First-principles data

Within r²SCAN, Mg2Ag5Al3 in C2/m is found to have a shear modulus of elasticity of 30.3 GPa, a modulus of elasticity in tension of 81.1 GPa, a transverse contraction ratio of 0.34, a ρ_calc of 6.17 g cm⁻³, a bulk modulus B of 83.7 GPa and a universal anisotropy index (5G_V/G_R + K_V/K_R − 6) of 1.9. Within r2SCAN+U, NiVO4 in C2/m is found to have an avg. Bader charge (Ni) of 1.53 e, an avg. Bader charge (V) of 2.34 e and an avg. Bader charge (O) of -0.97 e.